Calculated properties

Crystal, Space group, Method, Shear modulus [GPa], Young's modulus [GPa]
cubic NiTc2O8, "P213, #198", r²SCAN+U, 21, 56
triclinic Ta8Mo4AsSe23, "P1, #1", r²SCAN+rVV10, 30, 75